{"formula": "pristine Ru(0001) compared to a-SiO2 with a surface OH density of 4.1 per nm²", "case": "initial uptake of bis(cyclopentadienyl)dihydridomolybdenum with no inhibitor, precursor at 10 Pa", "xc": "transition-state theory on r²SCAN+rVV10 (no better than guessing on published processes)", "remark": "this method missed its lab check on sticking probabilities; first steps on ideal surfaces, not a film's selectivity; one patch of a glass that a learned potential made; the limits are for a further step that takes 1 s or no time; the slab has a lower form; this approach missed its lab check on selectivity; uptake on Ru(0001) may be too high; uptake on SiO2 may be too high", "minimum log10 ratio of the uptake rate on Ru(0001) to that on SiO2 at 150 °C": 0.0, "minimum log10 ratio of the uptake rate on Ru(0001) to that on SiO2 at 250 °C": 4.7, "upper bound for the uptake rate on Ru(0001) relative to that on SiO2, as log10, at 150 °C": 7.5, "upper bound for the uptake rate on Ru(0001) relative to that on SiO2, as log10, at 250 °C": 6.9}